DFT results

Formula  Space group  Case  Functional  Remark  Result  observed
hcp La(0001)  P63/mmc  15.2 Å thick layer  r2SCAN+D3(BJ)  doubtful: the average over energy may be far from the value at the Fermi level itself, and can even change the other way  density of states within about 0.2 eV of the Fermi energy 2.328 states/eV per atom  -
AlB2-type ZrB2(11-20)  -  7.9 Å thick layer  GGA-PBEsol  -  WF 4.00 eV  ZrB2 (P6/mmm): work function 3.67 eV (extrapolated to 0 K; increases linearly with temperature, thermionic emission)